First-principles data

Compound; System; Functional; Remark; Result
amorphous Al2O3 with 7.2 F per nm²; "surface Al atom (bonded to F and 3 O; 1.6 Å below the adsorbate-free surface's top heavy atom) beside intact adsorbed H2O2, coverage 0.90 per nm²"; r2SCAN ΔSCF on r2SCAN+rVV10 geometries; "its lab check passed, but had no case like this; one small patch, and a learned potential made the glass; the surface is metastable, as it has a lower form; its calibration, in a metal, may not carry over; a bond of the surface opens"; core-level Al 2p3/2 binding energy (from the vacuum level of the adsorbate-free surface, calibrated to one measured line) 81.07 eV
bare Cu(111); "Al atom (in C4H10AlO; bonded to O and C, and to 3 Cu of the surface) of the adsorbed product of the step AlMe2(OiPr) → AlMe(OiPr)* + Me*, coverage 1.14 per nm²"; PBEsol ΔSCF on r2SCAN+rVV10 geometries; "its lab check passed, but had no case like this; its calibration, in a metal, may not carry over; the product may have lower forms"; core-level Al 2p3/2 binding energy (from the Fermi level, calibrated to one measured line) 72.87 eV
clean anatase TiO2(101); Al atom (bonded to 3 Cl, and to O of the surface) of intact adsorbed AlCl3, adsorbate coverage of 0.86 per nm²; r2SCAN ΔSCF on r2SCAN+rVV10 geometries; "its lab check passed, but had no case like this; its calibration, in a metal, may not carry over"; core-level Al 2p3/2 binding energy (from the vacuum level of the adsorbate-free surface, calibrated to one measured line) 80.18 eV
bare RuAl(110); "surface Al atom (bonded to 6 Ru and 3 Al, and to 2 C of the adsorbate; 0.2 Å below the adsorbate-free surface's top heavy atom) beside intact adsorbed RuCp2, coverage 1.00 per nm²"; PBEsol ΔSCF on r2SCAN+rVV10 geometries; "its lab check passed, but had no case like this; partly dissociated, with a bond stretched by over 18%; its calibration, in a metal, may not carry over; at best metastable, as a reacted form is lower"; core-level Al 2p3/2 binding energy (from the Fermi level, calibrated to one measured line) 72.03 eV
bare monoclinic ZrO2(-111); Al atom (bonded to O and 2 C, and to O of the surface) of intact adsorbed AlMe2(OiPr), coverage 0.75 per nm²; r2SCAN ΔSCF on r2SCAN+rVV10 geometries; "its lab check passed, but had no case like this; its calibration, in a metal, may not carry over"; core-level Al 2p3/2 binding energy (from the vacuum level of the adsorbate-free surface, calibrated to one measured line) 78.30 eV
GaN(0001), with OH on three in four of the top Ga atoms and H2O on the rest; "Al atom (in C2H6Al; bonded to 2 C, and to 2 O of the surface) of the adsorbed product of the step O-H* + AlMe3 → O-AlMe2* + CH4, coverage 0.95 per nm²"; HSE06 ΔSCF on r2SCAN+rVV10 geometries; "its lab check passed, but had no case like this; the slab has an unscreened polarization field; the surface is metastable, as it has a lower form; the slab's own field lowers the top's lines by roughly 0.2 eV against the substrate's; its calibration, in a metal, may not carry over; the product may have lower forms"; core-level Al 2p3/2 binding energy (from the vacuum level of the adsorbate-free surface, calibrated to one measured line) 78.25 eV
adsorbate-free Al (111) facet; "surface Al atom (bonded to 9 Al, and to Sn of the adsorbate; 0.1 Å above the adsorbate-free surface's top heavy atom) beside intact adsorbed Sn(NMe2)4, adsorbate coverage of 0.91 per nm²"; RPBE ΔSCF on r2SCAN+rVV10 geometries; "its lab check passed, but had no case like this; partly dissociated, with a bond stretched by over 18%; at best metastable, as a reacted form is lower"; "core-level Al 2p3/2 binding energy (from the Fermi level, calibrated to one measured line) 72.61 eV; core-level Al 2p3/2 binding-energy shift (relative to the substrate's own line) -0.03 eV"
bare AlN(10-10); "surface Al atom (bonded to 3 N, and to Cl of the adsorbate; 0.1 Å below the adsorbate-free surface's top heavy atom) beside reacted SiHCl3 (split into Cl2HSi (on Al and N) and Cl (on Al)), coverage 1.08 per nm²"; r2SCAN ΔSCF on r2SCAN+rVV10 geometries; "its lab check passed, but had no case like this; its calibration, in a metal, may not carry over; other products may be lower"; core-level Al 2p3/2 binding energy (from the vacuum level of the adsorbate-free surface, calibrated to one measured line) 78.01 eV
(111)-oriented TiN with one NH on every N site of the next growth layer; "Al atom (in C4H10AlO; bonded to O and C, and to 2 N of the surface) of the adsorbed product of the step N-H* + AlMe2(OiPr) → N-AlMe(OiPr)* + CH4, adsorbate coverage of 1.08 per nm²"; RPBE ΔSCF on r2SCAN+rVV10 geometries; "its lab check passed, but had no case like this; an idealized termination; its calibration, in a metal, may not carry over; the product may have lower forms; the hole is probably overscreened in this small cell"; core-level Al 2p3/2 binding energy (from the Fermi level, calibrated to one measured line) 73.33 eV
(101)-oriented α-cristobalite SiO2 with a single-silanol surface concentration of 4.9 × 10¹⁴ cm⁻²; Al atom (bonded to 3 C, and to O of the surface) of intact adsorbed Al(iPr)3, adsorbate coverage of 0.61 per nm²; HSE06 ΔSCF on r2SCAN+rVV10 geometries; "its lab check passed, but had no case like this; its calibration, in a metal, may not carry over"; core-level Al 2p3/2 binding energy (from the vacuum level of the adsorbate-free surface, calibrated to one measured line) 77.30 eV
W(110) with one threefold-site O atom per two top-layer W atoms (2×1 periodicity); "Al atom (in C2H6Al; bonded to 2 C, and to 2 O of the surface) of the adsorbed product of the step AlMe3 → AlMe2* + Me*, adsorbate coverage of 0.88 per nm²"; PBEsol ΔSCF on r2SCAN+rVV10 geometries; "its lab check passed, but had no case like this; its calibration, in a metal, may not carry over; the product may have lower forms"; core-level Al 2p3/2 binding energy (from the Fermi level, calibrated to one measured line) 73.25 eV
bare C54-TiSi2(001); "Al atom (in C2H6Al; bonded to 2 C, and to 2 Si and 2 Ti of the surface) of reacted AlHMe2 (split into C2H6Al (on Si and Ti) and H (on Si and Ti)), coverage 0.64 per nm²"; RPBE ΔSCF on r2SCAN+rVV10 geometries; "its lab check passed, but had no case like this; the thin slab distorts; the surface is metastable, as it has a lower form; its calibration, in a metal, may not carry over; other products may be lower"; core-level Al 2p3/2 binding energy (from the Fermi level, calibrated to one measured line) 72.63 eV